molybdenum substituted for nickel at the (110) twin boundary in MnP-structured NiSi, solute swapped for a Ni atom 2.9 Å from the plane of the boundary, one per 0.68 nm² of boundary area
functional: r2SCAN meta-GGA
remark: not checked against measurements
energy change on moving the solute from a substitutional site in bulk NiSi to the segregation site: -0.25 eV